First-principles data

| formula | symmetry | system | theory | remark | result |
|---|---|---|---|---|---|
| NiPdPt2Co2 | No. 99 | Ru incorporated on the Co sublattice (next to 4 Co and 8 Pt), 12.5% Ru-doped | LDA (VWN) | - | density of states within about 0.4 eV of the Fermi energy 1.311 states/eV per atom; spin polarisation near the Fermi level -42.12 %; total spin magnetic moment of the cell 19.1 Bohr magnetons; largest atomic spin magnetic moment 1.937 Bohr magnetons |
| SrAg2GaSn | I4mm | Zn substituting for Ag, 1 in 10 | r²SCAN+rVV10 | - | density of states within about 0.4 eV of the Fermi energy 0.391 states/eV per atom |
| TiHf6N7 | No. 148 | - | GGA-PBEsol | doubtful | density of states within about 0.4 eV of the Fermi energy 0.341 states/eV per atom |
| TiHfCN | Pmm2 | neutral Hf-on-Ti antisite (next to 4 C and 2 N), 32-atom cell | r²SCAN | - | density of states within about 0.4 eV of the Fermi energy 0.266 states/eV per atom |
| RuLaGe3 | No. 107 | neutral La-site vacancy, 25-atom supercell | GGA-PBEsol | - | density of states within about 0.4 eV of the Fermi energy 0.486 states/eV per atom |
| TaSi4C5 | No. 156 | Bi incorporated on the Ta sublattice, 1 in every 4 substituted | GFN1-xTB (tight binding) | - | density of states within about 0.4 eV of the Fermi energy 0.195 states/eV per atom |
| Al4Y3Ge2 | No. 157 | neutral interstitial N atom, 27-atom supercell | r²SCAN | - | density of states within about 0.4 eV of the Fermi energy 0.338 states/eV per atom |
| FeHfScMg | No. 99 | - | GGA-PBEsol | - | density of states within about 0.4 eV of the Fermi energy 0.833 states/eV per atom |
| Cu4Ti3Si2 | No. 189 | neutral antisite Ti on the Cu sublattice (9-fold site), 27-atom supercell | vdW-DF-cx | - | density of states within about 0.4 eV of the Fermi energy 0.664 states/eV per atom |
| ordered Sn0.25Ge0.75SSe0.5Te0.5 | No. 8 | - | r²SCAN+D3(BJ) | - | density of states within about 0.4 eV of the Fermi energy 0.184 states/eV per atom |
| Co2HfP2 | No. 164 | neutral Co-site vacancy, 30-atom supercell | r²SCAN | - | density of states within about 0.4 eV of the Fermi energy 0.669 states/eV per atom |
| SnAlGa5 | No. 123 | - | HSE | - | density of states within about 0.4 eV of the Fermi energy 0.333 states/eV per atom |
| Hf5Fe4Al | P4/mmm | Zr substituting for Hf (site 1 of 3), 1 in 20 | r²SCAN | - | density of states within about 0.4 eV of the Fermi energy 0.458 states/eV per atom; spin polarisation near the Fermi level 37.26 %; total spin magnetic moment of the cell 5.008 Bohr magnetons; largest atomic spin magnetic moment 1.253 Bohr magnetons |
| Pt3B | No. 17 | - | r²SCAN | - | density of states within about 0.4 eV of the Fermi energy 0.435 states/eV per atom |
| WNbS2Te2 | - | two-dimensional crystal | GGA-PBEsol | - | density of states within about 0.4 eV of the Fermi energy 0.553 states/eV per atom |
| Au4Ta | No. 87 | - | HISS+SOC | - | density of states within about 0.4 eV of the Fermi energy 0.443 states/eV per atom |